DFT results

According to r2SCAN, Ba5Ga4 in C2/m has an electrons per atom (filled shells, Ba 5p) of 6.0, a band centre from the Fermi level (filled shells, Ba 5p) of -14.28 eV, an electrons per atom (filled shells, Ga 4s) of 1.4, a band centre from the Fermi level (filled shells, Ga 4s) of -5.89 eV, an electrons per atom (filled shells, Ga 4p) of 2.9 and a band centre from the Fermi level (filled shells, Ga 4p) of -1.61 eV.
At the r2SCAN level, NbVNi in Imma shows an electrons per atom (filled shells, Nb 4d) of 4.3, a band centre from the Fermi level (filled shells, Nb 4d) of -2.04 eV, an electrons per atom (filled shells, V 3d) of 4.0, a band centre from the Fermi level (filled shells, V 3d) of -1.83 eV, an electrons per atom (filled shells, Ni 3d) of 8.7 and a band centre from the Fermi level (filled shells, Ni 3d) of -2.67 eV.